DFT results

With r²SCAN, we obtain for an O atom (bonded to 2 In and 3 Zn; to 2 In and 2 Zn without the defect; 3.99 Å from the defect) at an O vacancy (charge 0; the missing O was bonded to 1 In, 1 Ga and 2 Zn; nearest metals Ga at 1.4 Å, Zn at 1.6 Å, Zn at 1.7 Å, In at 2.7 Å and Zn at 3.3 Å) in amorphous indium gallium zinc oxide with an atomic ratio of In:Ga:Zn = 5:1:6 (remark: not checked against measurements; a learned potential made the glass; with the core hole its sign may differ) an initial-state contribution to the O 1s binding energy shift from the average over O atoms in the defect-free film of -0.10 eV and an initial-state contribution to the O 1s binding energy shift, referenced to the same atom with no defect present of 0.01 eV.
With r²SCAN, we obtain for an O atom (neighbours Ga at 1.87 Å (which has 4 O), Zn at 1.93 Å (4 O), In at 2.23 Å (6 O); 1.43 Å from the defect) at an O vacancy (charge +2; the missing O was bonded to 2 Ga and 1 Zn; nearest metals Zn at 2.0 Å, Ga at 2.3 Å, Ga at 2.6 Å, In at 3.0 Å and Ga at 3.7 Å) in amorphous indium gallium zinc oxide with an atomic ratio of In:Ga:Zn = 1:4:1 (remark: not checked against measurements; a learned potential made the glass; includes a lasting rearrangement of the glass; without the cell's charged background, about 0.2 eV higher per unit of positive charge; with the core hole its sign may differ) an initial-state contribution to the O 1s binding energy shift from the average over O atoms in the defect-free film of 0.03 eV and an initial-state contribution to the O 1s binding energy shift, referenced to the same atom with no defect present of 0.48 eV.
With r²SCAN, we obtain for an O atom (bonded to 1 Ga and 3 Zn; 3.52 Å from the defect) at an O vacancy (charge +2; the missing O was bonded to 4 Zn; nearest metals Zn at 1.6 Å, Zn at 1.9 Å, Zn at 2.2 Å, Zn at 2.5 Å and Zn at 3.1 Å) in non-crystalline Ga-Zn oxide of metal composition Ga:Zn = 1:5 (remark: not checked against measurements; a learned potential made the glass; includes a lasting rearrangement of the glass; without the cell's charged background, about 0.2 eV higher per unit of positive charge; with the core hole its sign may differ) an initial-state contribution to the O 1s binding energy shift from the average over O atoms in the defect-free film of 0.52 eV and an initial-state contribution to the O 1s binding energy shift, referenced to the same atom with no defect present of 0.38 eV.
With r²SCAN, we obtain for an O atom (neighbours Ga at 1.84 Å (which has 4 O), Ga at 2.06 Å (5 O), In at 2.38 Å (6 O), In at 2.45 Å (6 O); 2.3 Å from the defect) at an O vacancy with one H 5.5 Å away (charge +1; as H on metal; the missing O was bonded to 1 In and 2 Ga; the metals nearest to the vacant site are Ga at 1.8 Å, Ga at 2.1 Å, In at 2.3 Å, Ga at 2.8 Å and Ga at 3.3 Å) in amorphous In-Ga-Zn oxide (In:Ga:Zn = 2:3:1) (remark: not checked against measurements; a learned potential made the glass; without the cell's charged background, about 0.2 eV higher per unit of positive charge; with the core hole its sign may differ) an initial-state contribution to the O 1s binding energy shift from the average over O atoms in the defect-free film of 0.14 eV and an initial-state contribution to the O 1s binding energy shift, referenced to the same atom with no defect present of 0.59 eV.
Calculations on an O atom (bonded to 1 In and 3 Zn; 2.68 Å from the defect) at an O vacancy holding two H (charge +2; as one H on metal and a hydroxyl; the missing O was bonded to 1 In and 3 Zn; nearest metals Zn at 1.9 Å, Zn at 2.0 Å, In at 2.2 Å, Zn at 2.2 Å and Zn at 2.8 Å) in amorphous In-Zn oxide (In:Zn = 1:2) with r²SCAN (remark: not checked against measurements; a learned potential made the glass; without the cell's charged background, about 0.2 eV higher per unit of positive charge; with the core hole its sign may differ) yield an initial-state contribution to the O 1s binding energy shift from the average over O atoms in the defect-free film of 0.71 eV and an initial-state contribution to the O 1s binding energy shift, referenced to the same atom with no defect present of 0.43 eV.
Calculations on an O atom (bonded to 1 In and 3 Zn; 3.49 Å from the defect) at interstitial H (charge -1; as H on metal; nearest metals Zn at 1.6 Å, Zn at 1.7 Å, In at 3.0 Å, Zn at 3.0 Å and In at 3.1 Å) in non-crystalline In-Zn oxide of metal composition In:Zn = 1:3 with r²SCAN (remark: not checked against measurements; a learned potential made the glass; the structure isn't a minimum in HSE06; usually not the lowest form at this charge; without the cell's charged background, about 0.2 eV higher per unit of positive charge; with the core hole its sign may differ) yield an initial-state contribution to the O 1s binding energy shift from the average over O atoms in the defect-free film of 0.37 eV and an initial-state contribution to the O 1s binding energy shift, referenced to the same atom with no defect present of 0.24 eV.
Calculations on an O atom (bonded to 3 In; 3.51 Å from the defect) at an O vacancy (charge +2; the missing O was bonded to 2 In and 1 Ga; nearest metals Ga at 2.1 Å, In at 2.3 Å, In at 2.4 Å, In at 3.4 Å and In at 3.6 Å) in amorphous In-Ga oxide (In:Ga = 2:1) with r²SCAN (remark: not checked against measurements; a learned potential made the glass; without the cell's charged background, about 0.2 eV higher per unit of positive charge; with the core hole its sign may differ) yield an initial-state contribution to the O 1s binding energy shift from the average over O atoms in the defect-free film of -0.18 eV and an initial-state contribution to the O 1s binding energy shift, referenced to the same atom with no defect present of 0.15 eV.
Calculations on an O atom (bonded to 2 Ga and 1 Zn; 3.93 Å from the defect) at interstitial H (charge -1; as a hydroxyl; nearest metals Ga at 2.5 Å, Zn at 2.6 Å, Ga at 2.7 Å, Zn at 2.8 Å and Ga at 3.0 Å) in non-crystalline Ga-Zn oxide of metal composition Ga:Zn = 5:1 with r²SCAN (remark: not checked against measurements; a learned potential made the glass; metals trap two of the electrons; without the cell's charged background, about 0.2 eV higher per unit of positive charge; with the core hole its sign may differ) yield an initial-state contribution to the O 1s binding energy shift from the average over O atoms in the defect-free film of -0.07 eV and an initial-state contribution to the O 1s binding energy shift, referenced to the same atom with no defect present of 0.11 eV.
With r²SCAN, we obtain for an O atom (bonded to 2 In and 1 Zn; 3.63 Å from the defect) at interstitial H (charge -1; as a hydroxyl; nearest metals Zn at 2.5 Å, Zn at 2.7 Å, In at 2.7 Å, In at 3.0 Å and In at 3.0 Å) in non-crystalline In-Zn oxide of metal composition In:Zn = 2:1 (remark: not checked against measurements; a learned potential made the glass; the structure isn't a minimum in HSE06; it may ionize in a larger cell; metals trap two of the electrons, and in HSE06 such forms are almost never as stable as charge +1; includes a lasting rearrangement of the glass; without the cell's charged background, about 0.2 eV higher per unit of positive charge; with the core hole its sign may differ) an initial-state contribution to the O 1s binding energy shift from the average over O atoms in the defect-free film of -0.06 eV and an initial-state contribution to the O 1s binding energy shift, referenced to the same atom with no defect present of -0.01 eV.
With r²SCAN, we obtain for an O atom (bonded to 2 In, 1 Ga and 1 Zn; 2.86 Å from the defect) at interstitial H (charge +1; as a hydroxyl; nearest metals Zn at 2.4 Å, Ga at 2.4 Å, In at 2.4 Å, Zn at 2.6 Å and In at 2.7 Å) in amorphous In-Ga-Zn oxide (In:Ga:Zn = 2:1:3) (remark: not checked against measurements; a learned potential made the glass; includes a lasting rearrangement of the glass; without the cell's charged background, about 0.2 eV higher per unit of positive charge; with the core hole its sign may differ) an initial-state contribution to the O 1s binding energy shift from the average over O atoms in the defect-free film of -0.05 eV and an initial-state contribution to the O 1s binding energy shift, referenced to the same atom with no defect present of -0.01 eV.
With r²SCAN, we obtain for an O atom (bonded to 2 Ga and 1 Zn; 3.60 Å from the defect) at an O vacancy with one H 3.9 Å away (charge -1; as H on metal; the missing O was bonded to 3 Ga; the metals nearest to the vacant site are Ga at 1.3 Å, Ga at 1.5 Å, Zn at 1.8 Å, Zn at 3.2 Å and Zn at 3.3 Å) in non-crystalline Ga-Zn oxide of metal composition Ga:Zn = 1:1 (remark: not checked against measurements; a learned potential made the glass; metals trap two of the electrons; without the cell's charged background, about 0.2 eV higher per unit of positive charge; with the core hole its sign may differ) an initial-state contribution to the O 1s binding energy shift from the average over O atoms in the defect-free film of -0.11 eV and an initial-state contribution to the O 1s binding energy shift, referenced to the same atom with no defect present of -0.08 eV.